According to DFT (LDA), Br_S in Sn2SSe in Pmn2_1, #31 (substitution level 1/8) (remark: doubtful: it includes the strain energy of another functional's geometry) has a substitutional energy of -0.01 eV.

According to HSE06@PBE, neutral v_S (next to 1 Cd and 3 Zn) in magnesium cadmium zinc sulfide MgCdZn2S4 in P3m1, #156 (32-atom host supercell) has a computed largest energy gap near the Fermi level of 2.192 eV and a computed energy of the lowest unoccupied state relative to the highest occupied state of 2.192 eV.

According to PBE+D3(BJ), a neutral Se vacancy (site 5 of 5) in Nb2Mo2Se5Te3 in Pm (24-atom cell, from the pure elements) has a defect formation energy of 2.86 eV.

According to DFT-PBE, the (110) facet of AgCuAl2 intermetallic in P4mm, #99 (4.0 Å thick film) (remark: doubtful: it includes the strain energy of another functional's geometry) has a surface energy of 1.00 J/m².

According to DFT-PBE, Sb_Se in rock-salt tin selenide (x_Sb = 25%) (remark: doubtful: the k-mesh, or the interpolation on it, may be too coarse) has a unit cell dimension a of 6.091 Å, a mean dopant–neighbour distance over the 6 closest atoms of 3.046 Å and a volumetric strain based on volume per atom of 2.211 %.

At the rev-vdW-DF2 level, an isolated sheet of rhombohedral germanium selenide in R3m, #160 (3 layers thick) (remark: doubtful) shows a vertical distance between the top and bottom atoms of 9.445 Å and an average interlayer spacing of 4.025 Å.

At the DFT (LDA) level, the (010) facet of TiTaCoAl3 intermetallic in Amm2, #38 (7.5 Å thick film) shows a magnetization M of 0.00 μB per atom.

According to DFT-PBE, anatase-type SnO2 in I41/amd has a formation energy of -1.59 eV/atom. In the lab, SnO2 (rutile, P42/mnm) shows a formation enthalpy of -138.8 kcal/mol.

At the PBE+rVV10L+U level, an isolated sheet of VCrO2Br2 (remark: doubtful: the run may have ended in a false, metastable or unconverged electronic or spin state) shows a work function of 5.37 eV.

At the DFT-PBE level, the rubidium mercury arsenide RbHg4As3 in P4/mmm, #123 shows a unit cell dimension a of 5.257 Å, a c of 7.999 Å, a ρ of 8.355 g cm⁻³, a ⟨dNN⟩ of 2.909 Å and a mean bond length at the Hg site for 5-fold coordination of 2.977 Å.

At the SevenNet-0 (machine-learned potential) level, the hafnium titanium silicide HfTiSi2 in Pmc2_1, #26 shows an atomic volume of 16.2 Å3/atom.

According to PET-OMat-S (machine-learned potential), Sr_Y in yttrium copper zinc phosphide YCuZnP2 in P3m1, #156 (substitution level 1/6) has a substitutional energy of 1.24 eV.